DFT results

compound & symmetry & system & method & remark & result \\
\hline
amorphous oxide of In and Zn in the atomic ratio 2:1 & - & In atom (neighbours O at 2.08, 2.08, 2.09 and 2.16 Å; nearest metal In at 3.17 Å; 2.12 Å from the defect) at an O vacancy (charge +1; the missing O was bonded to 3 In; nearest metals In at 1.9 Å, In at 2.1 Å, In at 2.2 Å, Zn at 3.5 Å and Zn at 3.6 Å) & HSE06 on r²SCAN geometries & not checked against measurements; a learned potential made the glass; the structure isn't a minimum in HSE06; it may ionize in a larger cell; this method's Ga and In couplings were 30 to 70% too small in two measured radicals; the isotropic part lacks core polarization; this form is never the stable one in HSE06 & isotropic ¹¹⁵In hyperfine coupling 565 MHz; principal ¹¹⁵In hyperfine value (smallest in size) 546 MHz; principal ¹¹⁵In hyperfine value (middle in size) 547 MHz; principal ¹¹⁵In hyperfine value (largest in size) 602 MHz \\
amorphous SiO$_{2}$ with 4.1 OH per 100 Å² of surface & - & reaction Ru(C6H6)(chd) → Ru(C6H6)* + chd (Ru(C6H6)(chd) = (benzene)(1,3-cyclohexadiene)ruthenium) at a full inhibitor layer of acetic acid (bound by AcOH + OH* → C2H3O2* + H2O; 3.4 per nm²), less one molecule per cell,, slab cell with a surface area of 1.45 nm² & rev-vdW-DF2//r²SCAN+rVV10 & not checked against measurements; one patch of a glass that a learned potential made; the slab has a lower form & reaction energy (from the separated reactants to the separated products) 1.53 eV \\
the gas-phase dissociation FeCl(CO)4⁺ → Fe(CO)4⁺ + Cl & - & - & ωB97M-V//ωB97X-D3(BJ) & not checked against measurements; far from the other functionals; a ground state's spin is unsure & dissociation energy at 0 K 2.28 eV \\
an isolated pair of neutral Na and Ar atoms & - & lowest electronic state found, relative to the separate atoms & scalar-relativistic MP2 & not checked against measurements & interaction energy (0.125 Å apart) 10074.0 eV; interaction energy (0.15 Å apart) 7401.2 eV; interaction energy (0.2 Å apart) 4320.8 eV; interaction energy (0.25 Å apart) 2714.8 eV; interaction energy (0.3 Å apart) 1820.5 eV; interaction energy (0.35 Å apart) 1293.2 eV \\
CH$_{2}$I + F⁻ channel of DEA to gaseous CH$_{2}$FI & - & - & CCSD(T)//ωB97X-D3(BJ) & not checked against measurements & thermochemical threshold energy at 0 K 1.22 eV \\
otherwise unpassivated Si(001)-(2×1) & - & reaction H* + H* → H2(g) (recombinative desorption) at neighbouring atoms of two dimers in one row (Si-H and C-H), lateral cell area of 2.36 nm² & transition-state theory on HSE06-D3(BJ)//r²SCAN+rVV10 & r2SCAN+rVV10 missed its lab check on barriers; a state with two lone dangling bonds may have a lower, spin-polarized form & log10 of the rate constant of crossing the barrier in s⁻¹ (400 °C) -6.7; log10 of the rate constant of crossing the barrier in s⁻¹ (600 °C) -2.1; log10 of the rate constant of crossing the barrier in s⁻¹ (800 °C) 0.9; log10 of the rate constant of crossing the barrier in s⁻¹ (1000 °C) 2.9 \\
dissociation of adsorbed Al(CH$_{3}$)$_{3}$ into adsorbed Al(CH$_{3}$)$_{2}$ and CH$_{3}$ on the Al-terminated Al$_{3}$Ti(110) surface & - & - & harmonic transition-state theory on r²SCAN+rVV10//rev-vdW-DF2 & the same calculation in rev-vdW-DF2 missed its lab check on barriers; no saddle, as the path falls straight to the products; further bonds break past the saddle & log10 of the forward rate constant in s⁻¹ (200 °C) 12.6; log10 of the forward rate constant in s⁻¹ (300 °C) 12.7; log10 of the forward rate constant in s⁻¹ (400 °C) 12.8; log10 of the backward rate constant in s⁻¹ (300 °C, per site at unit coverages) 11.3; log10 of the reaction probability per collision from the gas (300 °C) 0.0 \\
amorphous In-Ga-Zn-O (In:Ga:Zn = 2:1:2) & - & Zn atom (bonded to 3 O; to 4 O without the defect; 3.84 Å from the defect) at interstitial H (charge -1; as a hydroxyl; nearest metals Zn at 2.5 Å, In at 2.7 Å, Ga at 2.7 Å, Ga at 2.9 Å and Ga at 3.0 Å) & LAK on r²SCAN geometries & such values missed their lab check; a learned potential made the glass; it may ionize in a larger cell; metals trap two of the electrons, and in HSE06 such forms are almost never as stable as charge +1; includes a lasting rearrangement of the glass; the sign means little, as η is near 1 & quadrupole coupling C_Q of ⁶⁷Zn 17.2 MHz \\
amorphous In-Ga-Zn oxide (In:Ga:Zn = 1:1:4) & - & O atom (bonded to 1 In, 1 Ga and 1 Zn at 1.88 to 2.12 Å), defect-free, quenched sample 4 & HSE06 on r²SCAN geometries & such values missed their lab check; a learned potential made the glass & quadrupole coupling C_Q of ¹⁷O -4.17 MHz \\
breaking of the Al-O bond in [Al(OH)$_{3}$-OSi(OH)$_{3}$]⁻ (a model cluster for aluminum silicate) by HF in aqueous solution & - & 3 additional explicit H₂O, etchant at 1 mol L⁻¹, path starting with binding of the new group at the metal center & ωB97M-V/SMD//B3LYP-D4 & this method missed its lab check; the metal has fewer neighbors than in many solids, so may react far more easily than its film; the metal may hold too few waters; ωB97M-V's barriers on metals are below measured ones; forms with a further bridge, which can be much lower, were left out & Gibbs energy barrier at 25 °C (largest rise from the reactants or any minimum reached first) 67.6 kJ/mol; log10 of the Eyring rate per bond in s⁻¹ (25 °C, 1 mol/L of etchant) 0.9 \\
InGaZnO$_{4}$ & P2/m, no. 10 & N atom occupying an O lattice site (NO), no cation disorder, O site with first shell of 2 Ga + 2 Zn at mean distance 2.03 Å, net spin moment 1 μB in charge state 0 and 0 μB in charge state -1 & r2SCAN meta-GGA & such values missed their lab check & relaxation energy (charge 0, from the geometry of charge -1) 0.79 eV; Huang Rhys factor (charge 0, from the geometry of charge -1) 27; effective phonon energy (charge 0, along the 0/-1 configuration coordinate) 23 meV; relaxation energy (charge -1, from the geometry of charge 0) 0.99 eV; Huang Rhys factor (charge -1, from the geometry of charge 0) 29; effective phonon energy (charge -1, along the 0/-1 configuration coordinate) 28 meV \\
Cl-terminated Si$_{0.5}$Ge$_{0.5}$(100)-(2×1) with one Cl per dimer atom & - & etch step (*Ge)(*Si)(*SiCl)GeCl + HCl(g) → (*Si)(*SiCl)GeCl2 + *GeH (HCl breaking the Ge-Ge back bond), at the Ge that starts bonded to Cl at 2.16, Si at 2.40, Si at 2.47 and Ge at 2.44 Å, whose 2.44 Å bond breaks, 1.22 nm² cell & RPBE//r²SCAN+rVV10 & r2SCAN+rVV10 missed its lab check on barriers; a lower path may exist; one random arrangement of the alloy & activation barrier (from the adsorbed state) 2.34 eV; transition-state energy (relative to the separated reactants) 2.41 eV; reverse barrier 1.07 eV; overall barrier (largest rise from any state to a later one) 2.41 eV \\